First-principles data

formula & case & theory & Si–Si distance to the leaving group [angstrom] \\
\hline
third intermediate in the aqueous cleavage of the Si-Si bond of SiF3-SiF3 (a cluster model of silicon) by OH⁻ & 3 further explicit waters, etchant at 1 mol/L, associative path; at this point: with the bond broken and a new group on the center & B3LYP-D4/C-PCM & 5.453 \\